Simulation summary

- one vanadium atom on an unsupported, defect-free monolayer of 1T-HfSe2, in its adsorbed configuration: r2SCAN+rVV10 (remark: this method missed its lab check) distance from the sheet's mid-plane 2.34 Å
- free-standing pristine h-BN monolayer with one Fe adatom, in its adsorbed configuration: r2SCAN+rVV10 (remark: this method missed its lab check) distance from the sheet's mid-plane 2.24 Å
- W adatom on free-standing 1H-phase MoS2 monolayer under 6% biaxial tension with a top-face and a bottom-face S vacancy placed as close as possible, in its adsorbed configuration: r2SCAN+rVV10 (remark: this method missed its lab check) distance from the sheet's mid-plane 1.27 Å
- one bismuth atom on an unsupported, defect-free monolayer of 1T-PtS2, saddle-point geometry for through-sheet diffusion: r2SCAN+rVV10 distance from the sheet's mid-plane 0.99 Å, Bader charge on the Bi atom 1.27 e, Hirshfeld magnetic moment of Bi 0.00 μB, spin moment of the whole cell (N↑ − N↓) 1 μB, nearest-neighbor Bi–S distance 2.60 Å, nearest-neighbor Bi–Pt distance 2.71 Å
- individual Mo atom on free-standing graphene with a pore-6 defect (six atoms of one ring removed) and 6 O substitutionals on the rim sites, at its most stable site: r2SCAN+rVV10 distance from the sheet's mid-plane 0.27 Å, Bader charge on the Mo atom 1.62 e, Hirshfeld magnetic moment of Mo 1.78 μB, spin moment of the whole cell (N↑ − N↓) 2 μB, nearest-neighbor Mo–O distance 1.93 Å, nearest-neighbor Mo–C distance 2.01 Å
- one Fe atom on free-standing monolayer 1H-WS2 with two neighbouring empty S columns, where it lands: r2SCAN+rVV10 (remark: this method missed its lab check) distance from the sheet's mid-plane 1.73 Å
- one Bi atom on a free-standing pristine NbS2 monolayer with the trigonal prismatic 1H structure, saddle-point geometry for through-sheet diffusion: rev-vdW-DF2 distance from the sheet's mid-plane 0.86 Å, Bader charge on the Bi atom 0.75 e, Hirshfeld magnetic moment of Bi 0.00 μB, spin moment of the whole cell (N↑ − N↓) 0 μB, nearest-neighbor Bi–S distance 2.42 Å, nearest-neighbor Bi–Nb distance 2.77 Å
- one Ag atom on free-standing monolayer 1T-HfS2 with two S vacancies, one in each face and as close as they can be, where it lands: r2SCAN+rVV10 (remark: this method missed its lab check) distance from the sheet's mid-plane 1.74 Å
- one Fe atom on free-standing monolayer 1H-MoS2 with three empty S columns about one ring, where it lands: r2SCAN+rVV10 (remark: this method missed its lab check) distance from the sheet's mid-plane 1.63 Å
- single Y atom on suspended 1H-MoS2 monolayer with a 21.8° 5-7 tilt grain boundary having Mo-Mo bonds, in its adsorbed configuration: r2SCAN+rVV10 (remark: this method missed its lab check) distance from the sheet's mid-plane 2.43 Å
- one Li atom on free-standing graphene with a N-substituted C monovacancy (3 N atoms replacing the rim atoms), in its adsorbed configuration: r2SCAN+rVV10 (remark: this method missed its lab check) distance from the sheet's mid-plane 1.12 Å
- single Sr atom on defective monolayer h-BN (free-standing, 4-atom vacancy: one B and its three first neighbours), saddle-point geometry for through-sheet diffusion: r2SCAN+rVV10 distance from the sheet's mid-plane 0.00 Å, Bader charge on the Sr atom 1.32 e, Hirshfeld magnetic moment of Sr 0.34 μB, spin moment of the whole cell (N↑ − N↓) 2 μB, nearest-neighbor Sr–B distance 2.45 Å, nearest-neighbor Sr–N distance 2.63 Å
- one Cd atom on free-standing pristine monolayer 1T-PtSe2, where it lands: r2SCAN+rVV10 (remark: this method missed its lab check) distance from the sheet's mid-plane 3.28 Å
- one Ir atom on free-standing graphene with a single C vacancy whose 3 rim atoms are replaced by N, at the transition state for passing through: r2SCAN+rVV10 distance from the sheet's mid-plane 0.01 Å, Bader charge on the Ir atom 0.77 e, Hirshfeld magnetic moment of Ir 0.00 μB, spin moment of the whole cell (N↑ − N↓) 0 μB, nearest-neighbor Ir–N distance 1.82 Å, nearest-neighbor Ir–C distance 2.32 Å
- one Zn atom on a free-standing trigonal-prismatic (1H) WS2 monolayer lacking one S atom in the upper face and the S atom directly beneath it, in its adsorbed configuration: r2SCAN+rVV10 (remark: this method missed its lab check) distance from the sheet's mid-plane 3.76 Å